Calculated properties

Calculations on atomic H adsorbed on Si-terminated C54-TiSi2(111) precovered with 6.6 I per nm² (1.36 nm² surface supercell) with rev-vdW-DF2 (remark: the surface itself rearranges) yield a shortest H–Si bond length between adsorbate and surface of 1.56 Å and a shortest H–Ti bond length between adsorbate and surface of 1.93 Å.